Calculations on the Ca-Nb-V-Ir compound CaNbVIr2 (I-4m2) with DFT (r2SCAN) yield an unscreened Drude plasma frequency ħω_p of 3.14 eV, a position of the lowest plasmon resonance of 13.21 eV, a total solar absorptance of an opaque surface of 49 %, a daylight transmission at 10 nm thickness of 27 %, a spectral width of the hyperbolic regime of 0.00 eV and a ⟨ε2^inter⟩ (800–2500 nm) of 32.